Simulation summary

When N,N'-diisopropylacetamidine adsorbed on bare Cu(111) (coverage 0.67 per nm², intact) is calculated with r2SCAN+rVV10, the shortest bond from adsorbate N to surface Cu is 2.07 Å, the largest change in C-N bond length on adsorption is 0.073 Å, the largest change in N-H bond length on adsorption is 0.014 Å and the largest change in C-C bond length on adsorption is -0.014 Å.